[r²SCAN] C dangling bond (backed by three Si, a C adatom over a second-layer C) with added OH near the interface of SiO2 on the polar faces of 4H-SiC, d = 0.4 Å into a-SiO₂ from interface 1, 4H-SiC(0001) Si face / a-SiO₂ (remark: one site in one model; a lower structure may be missing; the defect moves or rebonds away from this site; its depth differs with its charge; the same calculation in HSE06 missed its lab check): transition level above valence band of 4H-SiC (+2/0) = 0.42 eV
[r2SCAN-D4//ωB97X-D3(BJ)] ligand redistribution CuI(g) + Al(C₂H₅)₃(g) → Cu(C₂H₅)(g) + Al(C₂H₅)₂I(g) (remark: not checked against measurements): reaction enthalpy at 298 K = 0.7 kJ/mol